DFT results

reaction AlH(Cp)* → AlH* + (Cp)* on Al-terminated θ-CuAl2(001) by harmonic transition-state theory on rev-vdW-DF2 (remark: this method missed its lab check on barriers) -> log10 of the rate constant of the forward reaction in s⁻¹ at 200 °C 9.7, log10 of the rate constant of the forward reaction in s⁻¹ at 300 °C 10.1, log10 of the rate constant of the forward reaction in s⁻¹ at 400 °C 10.5, base-10 logarithm of the per-site reverse rate constant in s⁻¹ at 300 °C and unit coverages 8.6
elementary step NH2NH* → NHNH* + H* at the N/Ti-terminated (100) surface of TiN by harmonic transition-state theory on r²SCAN+rVV10//rev-vdW-DF2 (remark: the same calculation in rev-vdW-DF2 missed its lab check on barriers) -> log10 of the rate constant of the forward reaction in s⁻¹ at 200 °C 2.0, log10 of the rate constant of the forward reaction in s⁻¹ at 300 °C 3.8, log10 of the rate constant of the forward reaction in s⁻¹ at 400 °C 5.1, base-10 logarithm of the per-site reverse rate constant in s⁻¹ at 300 °C and unit coverages 6.5
dissociation of SiHN(C(CH3)(NCH3))(CH3)* into Me-amd* and SiH* on Ru(0001), Me-amd: N,N'-dimethylacetamidinate by harmonic transition-state theory on r²SCAN+rVV10//rev-vdW-DF2 (remark: the same calculation in rev-vdW-DF2 missed its lab check on barriers) -> log10 of the rate constant of the forward reaction in s⁻¹ at 200 °C 10.1, log10 of the rate constant of the forward reaction in s⁻¹ at 300 °C 10.8, log10 of the rate constant of the forward reaction in s⁻¹ at 400 °C 11.3, base-10 logarithm of the per-site reverse rate constant in s⁻¹ at 300 °C and unit coverages 7.9
H2_ads + F_ads → HF_ads + H_ads on silicon-terminated IrSi(011) (indexed with b < a < c) by harmonic transition-state theory on optB88-vdW//rev-vdW-DF2 (remark: the same calculation in rev-vdW-DF2 missed its lab check on barriers) -> 200 °C forward rate constant per site at unit coverages, log10(k/s⁻¹) -6.1, 300 °C forward rate constant per site at unit coverages, log10(k/s⁻¹) -3.4, 400 °C forward rate constant per site at unit coverages, log10(k/s⁻¹) -1.5, base-10 logarithm of the per-site reverse rate constant in s⁻¹ at 300 °C and unit coverages 8.5
SiO* → O* + Si* on the Si-terminated (110) surface of Mo3Si by harmonic transition-state theory on r²SCAN+rVV10//rev-vdW-DF2 (remark: the same calculation in rev-vdW-DF2 missed its lab check on barriers) -> log10 of the rate constant of the forward reaction in s⁻¹ at 200 °C 3.7, log10 of the rate constant of the forward reaction in s⁻¹ at 300 °C 5.2, log10 of the rate constant of the forward reaction in s⁻¹ at 400 °C 6.3, base-10 logarithm of the per-site reverse rate constant in s⁻¹ at 300 °C and unit coverages 7.4, reactive sticking coefficient at 300 °C (log10) 0.0
the reaction cyclo[C(CH2CH3)CH2CH2CH2CH]* → cyclo[C(CH2CH3)CH2CH2CHCH]* + H* on Ni/Si-terminated NiSi(111) by harmonic transition-state theory on optB88-vdW//rev-vdW-DF2 (remark: the same calculation in rev-vdW-DF2 missed its lab check on barriers) -> log10 of the rate constant of the forward reaction in s⁻¹ at 200 °C 1.6, log10 of the rate constant of the forward reaction in s⁻¹ at 300 °C 3.7, log10 of the rate constant of the forward reaction in s⁻¹ at 400 °C 5.2, base-10 logarithm of the per-site reverse rate constant in s⁻¹ at 300 °C and unit coverages -2.2, reactive sticking coefficient at 300 °C (log10) -0.8
the reaction Mo(NH2)Br* + H* → Mo(NH2)* + HBr* on Mo/N-terminated β-Mo2N(001) by harmonic transition-state theory on RPBE//rev-vdW-DF2 (remark: the program warned about an electronic state; the saddle is only one stage's, and another may be higher; DFT didn't follow the whole path) -> 200 °C forward rate constant per site at unit coverages, log10(k/s⁻¹) -14.6, 300 °C forward rate constant per site at unit coverages, log10(k/s⁻¹) -9.6, 400 °C forward rate constant per site at unit coverages, log10(k/s⁻¹) -6.0
Cl-transfer step from adsorbed SiCl(CH3)3 to the Ni(111) surface, SiCl(CH3)3* → Si(CH3)3* + Cl* by harmonic transition-state theory on optB88-vdW//rev-vdW-DF2 (remark: the same calculation in rev-vdW-DF2 missed its lab check on barriers) -> log10 of the rate constant of the forward reaction in s⁻¹ at 200 °C 4.0, log10 of the rate constant of the forward reaction in s⁻¹ at 300 °C 5.4, log10 of the rate constant of the forward reaction in s⁻¹ at 400 °C 6.4, base-10 logarithm of the per-site reverse rate constant in s⁻¹ at 300 °C and unit coverages 0.2, reactive sticking coefficient at 300 °C (log10) -4.9
the reaction Al(CH3)Cl* → AlCl* + CH3* on Mo(111) by harmonic transition-state theory on r²SCAN+rVV10//rev-vdW-DF2 (remark: the same calculation in rev-vdW-DF2 missed its lab check on barriers) -> log10 of the rate constant of the forward reaction in s⁻¹ at 200 °C 8.2, log10 of the rate constant of the forward reaction in s⁻¹ at 300 °C 9.1, log10 of the rate constant of the forward reaction in s⁻¹ at 400 °C 9.8, base-10 logarithm of the per-site reverse rate constant in s⁻¹ at 300 °C and unit coverages 8.4
SiCl2F(ads) → SiClF(ads) + Cl(ads) on hexagonal MoSi2(10-11) (Si termination) by harmonic transition-state theory on r²SCAN+rVV10//rev-vdW-DF2 (remark: the same calculation in rev-vdW-DF2 missed its lab check on barriers; the saddle has no imaginary mode on a rigid slab) -> log10 of the rate constant of the forward reaction in s⁻¹ at 200 °C 11.2, log10 of the rate constant of the forward reaction in s⁻¹ at 300 °C 11.4, log10 of the rate constant of the forward reaction in s⁻¹ at 400 °C 11.6, base-10 logarithm of the per-site reverse rate constant in s⁻¹ at 300 °C and unit coverages 4.9
elementary step Ir(CF3C(O)CC(CF3)O)(CO)2* → Ir(CO)2* + CF3C(O)CC(CF3)O* over the Ir(111) slab by harmonic transition-state theory on rev-vdW-DF2 (remark: this method missed its lab check on barriers; the barrier may be far too high, as the path may not begin at the reactant's lowest pose) -> log10 of the rate constant of the forward reaction in s⁻¹ at 200 °C 8.0, log10 of the rate constant of the forward reaction in s⁻¹ at 300 °C 8.9, log10 of the rate constant of the forward reaction in s⁻¹ at 400 °C 9.6, base-10 logarithm of the per-site reverse rate constant in s⁻¹ at 300 °C and unit coverages 8.8
reaction Al(C2H5)2* + TiCpCl3* → Al(C2H5)2Cl* + TiCpCl2* on Al-terminated Al3Ti(110) by harmonic transition-state theory on r²SCAN+rVV10//rev-vdW-DF2 (remark: the same calculation in rev-vdW-DF2 missed its lab check on barriers; may include the slab's own magnetism; a lower minimum lies just before the saddle) -> 200 °C forward rate constant per site at unit coverages, log10(k/s⁻¹) 11.1, 300 °C forward rate constant per site at unit coverages, log10(k/s⁻¹) 11.0, 400 °C forward rate constant per site at unit coverages, log10(k/s⁻¹) 11.0